1. Ga(OH)F2 (Pna2_1, #33): GGA-PBE atomic volume 10.7 Å³ per atom
2. Cr3F8 (Immm, #71): r²SCAN atomic volume 12.8 Å³ per atom